Simulation summary

When orthorhombic C2 Hg1 I1 K1 N2 (space group No. 63) is calculated with r²SCAN+rVV10, the linear pressure coefficient of Eg is -68.3 meV/GPa, the theoretical hydrostatic deformation potential of the gap (dE_g/dlnV) is 1.28 eV, the theoretical change in the smallest direct energy gap per unit volumetric strain is 1.53 eV and the K is 18.7 GPa.
We ran DFT (r2SCAN) on trigonal Ge3 O25 P6 Si2 (space group No. 163) and found that its linear pressure coefficient of Eg is 97.8 meV/GPa, its theoretical hydrostatic deformation potential of the gap (dE_g/dlnV) is -7.69 eV, its theoretical change in the smallest direct energy gap per unit volumetric strain is -7.69 eV and its K is 78.7 GPa.
When triclinic C₁₈H₁₀BrFNNiS₁₀ (space group No. 1) is calculated with r²SCAN+rVV10, the linear pressure coefficient of Eg is -34.6 meV/GPa, the theoretical hydrostatic deformation potential of the gap (dE_g/dlnV) is 0.39 eV, the theoretical change in the smallest direct energy gap per unit volumetric strain is 0.29 eV and the K is 11.2 GPa.
When K2NaMnO4 (space group Fddd) is calculated with r²SCAN+U, the linear pressure coefficient of Eg is 3.9 meV/GPa, the theoretical hydrostatic deformation potential of the gap (dE_g/dlnV) is -0.17 eV, the theoretical change in the smallest direct energy gap per unit volumetric strain is -0.17 eV, the relative change in magnetic moment per unit volumetric strain, (dM/M)/(dV/V) is 0.09 and the K is 43.4 GPa.
We ran DFT (r2SCAN) on tetragonal Ca1 O8 V2 Zr1 (space group No. 119) and found that its linear pressure coefficient of Eg is 6.8 meV/GPa, its theoretical hydrostatic deformation potential of the gap (dE_g/dlnV) is -0.98 eV, its theoretical change in the smallest direct energy gap per unit volumetric strain is -0.92 eV and its K is 145 GPa.
When monoclinic Bi1 Cu1 O6 Te1 (space group No. 13) is calculated with DFT (r2SCAN), the linear pressure coefficient of Eg is -24.7 meV/GPa, the theoretical hydrostatic deformation potential of the gap (dE_g/dlnV) is 1.31 eV, the theoretical change in the smallest direct energy gap per unit volumetric strain is 1.29 eV, the relative change in magnetic moment per unit volumetric strain, (dM/M)/(dV/V) is 0.29 and the K is 53.2 GPa.
When trigonal La1 O6 Pd1 Sb1 (space group No. 149) is calculated with DFT (r2SCAN), the linear pressure coefficient of Eg is 18.9 meV/GPa, the theoretical hydrostatic deformation potential of the gap (dE_g/dlnV) is -2.71 eV, the theoretical change in the smallest direct energy gap per unit volumetric strain is -2.97 eV and the K is 144 GPa.
When WO2F2 (space group Cmcm) is calculated with r²SCAN+rVV10, the linear pressure coefficient of Eg is -26.1 meV/GPa, the theoretical hydrostatic deformation potential of the gap (dE_g/dlnV) is 0.95 eV, the theoretical change in the smallest direct energy gap per unit volumetric strain is 0.91 eV and the K is 36.2 GPa.
When monoclinic Bi1 Ga1 O5 Sr1 (space group No. 15) is calculated with DFT (r2SCAN), the linear pressure coefficient of Eg is 70.8 meV/GPa, the theoretical hydrostatic deformation potential of the gap (dE_g/dlnV) is -6.32 eV, the theoretical change in the smallest direct energy gap per unit volumetric strain is -6.32 eV and the K is 89.2 GPa.
When rhombohedral Mo1 O6 Sc2 V1 (space group No. 146) is calculated with r²SCAN+U, the linear pressure coefficient of Eg is -4.0 meV/GPa, the theoretical hydrostatic deformation potential of the gap (dE_g/dlnV) is 0.79 eV, the theoretical change in the smallest direct energy gap per unit volumetric strain is 0.96 eV, the relative change in magnetic moment per unit volumetric strain, (dM/M)/(dV/V) is 0.23 and the K is 200 GPa.
We ran DFT (r2SCAN) on BeCdGe2P4 (space group I-4) and found that its linear pressure coefficient of Eg is 22.6 meV/GPa, its theoretical hydrostatic deformation potential of the gap (dE_g/dlnV) is -1.84 eV and its K is 81.5 GPa.
When tetragonal N4 Sr1 W1 Zn2 (space group No. 121) is calculated with DFT (r2SCAN), the linear pressure coefficient of Eg is 21.6 meV/GPa, the theoretical hydrostatic deformation potential of the gap (dE_g/dlnV) is -2.25 eV, the theoretical change in the smallest direct energy gap per unit volumetric strain is -1.97 eV and the K is 104 GPa.
We ran DFT (r2SCAN) on CuMg2GaSe4 (space group I-42m) and found that its linear pressure coefficient of Eg is 77.1 meV/GPa, its theoretical hydrostatic deformation potential of the gap (dE_g/dlnV) is -4.45 eV, its theoretical change in the smallest direct energy gap per unit volumetric strain is -4.45 eV and its K is 57.7 GPa.
We ran r²SCAN+rVV10 on monoclinic Ag1 Bi1 Sr1 Te3 (space group No. 11) and found that its linear pressure coefficient of Eg is 50.3 meV/GPa, its theoretical hydrostatic deformation potential of the gap (dE_g/dlnV) is -1.80 eV, its theoretical change in the smallest direct energy gap per unit volumetric strain is -2.46 eV and its K is 35.8 GPa.
When rhombohedral Ca3 O6 Rh1 Y1 (space group No. 167) is calculated with DFT (r2SCAN), the linear pressure coefficient of Eg is 12.8 meV/GPa, the theoretical hydrostatic deformation potential of the gap (dE_g/dlnV) is -1.59 eV, the theoretical change in the smallest direct energy gap per unit volumetric strain is -1.79 eV and the K is 125 GPa.
When FrSbO3 (space group R-3) is calculated with r²SCAN+rVV10, the linear pressure coefficient of Eg is 175 meV/GPa, the theoretical hydrostatic deformation potential of the gap (dE_g/dlnV) is -2.16 eV, the theoretical change in the smallest direct energy gap per unit volumetric strain is -1.93 eV and the K is 12.4 GPa.
We ran r²SCAN+rVV10 on Cs3Rb5H8 (space group R-3m) and found that its linear pressure coefficient of Eg is -121 meV/GPa, its theoretical hydrostatic deformation potential of the gap (dE_g/dlnV) is 1.44 eV, its theoretical change in the smallest direct energy gap per unit volumetric strain is 1.44 eV and its K is 11.9 GPa.
We ran r²SCAN+rVV10 on orthorhombic Se2 Sn1 (space group No. 72) and found that its linear pressure coefficient of Eg is -255 meV/GPa, its theoretical hydrostatic deformation potential of the gap (dE_g/dlnV) is 2.86 eV, its theoretical change in the smallest direct energy gap per unit volumetric strain is 0.37 eV and its K is 11.2 GPa.
We ran r²SCAN+U on trigonal F6 Li2 Mn1 (space group No. 164) and found that its linear pressure coefficient of Eg is 9.5 meV/GPa, its theoretical hydrostatic deformation potential of the gap (dE_g/dlnV) is -0.52 eV, its theoretical change in the smallest direct energy gap per unit volumetric strain is -0.52 eV, its relative change in magnetic moment per unit volumetric strain, (dM/M)/(dV/V) is 0.07 and its K is 54.6 GPa.
We ran r²SCAN+U on Ca4ZnFe3Si8O24 (space group P2) and found that its linear pressure coefficient of Eg is 11.4 meV/GPa, its theoretical hydrostatic deformation potential of the gap (dE_g/dlnV) is -1.28 eV, its relative change in magnetic moment per unit volumetric strain, (dM/M)/(dV/V) is 0.01 and its K is 112 GPa.
When monoclinic Sr(NO₂)₂·H₂O (space group No. 4) is calculated with DFT (r2SCAN), the linear pressure coefficient of Eg is 18.5 meV/GPa, the theoretical hydrostatic deformation potential of the gap (dE_g/dlnV) is -0.66 eV, the theoretical change in the smallest direct energy gap per unit volumetric strain is -0.66 eV and the K is 35.8 GPa.
When monoclinic Ca1 O20 P7 Y1 (space group No. 15) is calculated with DFT (r2SCAN), the linear pressure coefficient of Eg is 59.2 meV/GPa, the theoretical hydrostatic deformation potential of the gap (dE_g/dlnV) is -2.54 eV and the K is 42.9 GPa.
When tetragonal O5 S2 Ti2 Y2 (space group No. 139) is calculated with DFT (r2SCAN), the linear pressure coefficient of Eg is -0.3 meV/GPa, the theoretical hydrostatic deformation potential of the gap (dE_g/dlnV) is 0.04 eV, the theoretical change in the smallest direct energy gap per unit volumetric strain is 0.04 eV and the K is 140 GPa.
We ran DFT (r2SCAN) on iridarsenite (IrAs₂) and found that its linear pressure coefficient of Eg is 7.6 meV/GPa, its theoretical hydrostatic deformation potential of the gap (dE_g/dlnV) is -1.27 eV, its theoretical change in the smallest direct energy gap per unit volumetric strain is -3.74 eV and its K is 167 GPa.
We ran r²SCAN+U on YVF5 (space group C2/c) and found that its linear pressure coefficient of Eg is -18.7 meV/GPa, its theoretical hydrostatic deformation potential of the gap (dE_g/dlnV) is 1.74 eV, its theoretical change in the smallest direct energy gap per unit volumetric strain is 1.70 eV, its relative change in magnetic moment per unit volumetric strain, (dM/M)/(dV/V) is 0.06 and its K is 93.3 GPa.
We ran r²SCAN+U on rhombohedral Ag1 O8 S2 V1 (space group No. 148) and found that its linear pressure coefficient of Eg is 5.6 meV/GPa, its theoretical hydrostatic deformation potential of the gap (dE_g/dlnV) is -0.22 eV, its theoretical change in the smallest direct energy gap per unit volumetric strain is -0.17 eV, its relative change in magnetic moment per unit volumetric strain, (dM/M)/(dV/V) is 0.01 and its K is 38.6 GPa.
We ran r²SCAN+U on MgCoP2O7 (space group C2) and found that its linear pressure coefficient of Eg is -2.4 meV/GPa, its theoretical hydrostatic deformation potential of the gap (dE_g/dlnV) is 0.32 eV, its theoretical change in the smallest direct energy gap per unit volumetric strain is 0.19 eV, its relative change in magnetic moment per unit volumetric strain, (dM/M)/(dV/V) is 0.00 and its K is 131 GPa.
We ran r²SCAN+U on Sr2NiPdO5 (space group Cmc21) and found that its linear pressure coefficient of Eg is -23.3 meV/GPa, its theoretical hydrostatic deformation potential of the gap (dE_g/dlnV) is 1.94 eV, its theoretical change in the smallest direct energy gap per unit volumetric strain is 1.81 eV, its relative change in magnetic moment per unit volumetric strain, (dM/M)/(dV/V) is 0.10 and its K is 83.1 GPa.
When Y4MnSe7 (space group Cm) is calculated with r²SCAN+rVV10, the linear pressure coefficient of Eg is -38.4 meV/GPa, the theoretical hydrostatic deformation potential of the gap (dE_g/dlnV) is 2.62 eV, the theoretical change in the smallest direct energy gap per unit volumetric strain is 3.24 eV, the relative change in magnetic moment per unit volumetric strain, (dM/M)/(dV/V) is 0.11 and the K is 68.1 GPa.
When monoclinic B1 S3 Tl1 (space group No. 14) is calculated with DFT (r2SCAN), the linear pressure coefficient of Eg is -44.5 meV/GPa, the theoretical hydrostatic deformation potential of the gap (dE_g/dlnV) is 0.91 eV, the theoretical change in the smallest direct energy gap per unit volumetric strain is 1.19 eV and the K is 20.4 GPa.
When orthorhombic Al4 Ca1 Te7 (space group No. 31) is calculated with r²SCAN+rVV10, the linear pressure coefficient of Eg is -212 meV/GPa, the theoretical hydrostatic deformation potential of the gap (dE_g/dlnV) is 4.01 eV, the theoretical change in the smallest direct energy gap per unit volumetric strain is 3.89 eV and the K is 19.0 GPa.
When orthorhombic Ga1 N4 Ta1 Zn2 (space group No. 31) is calculated with DFT (r2SCAN), the linear pressure coefficient of Eg is 28.6 meV/GPa, the theoretical hydrostatic deformation potential of the gap (dE_g/dlnV) is -4.93 eV, the theoretical change in the smallest direct energy gap per unit volumetric strain is -5.70 eV and the K is 172 GPa.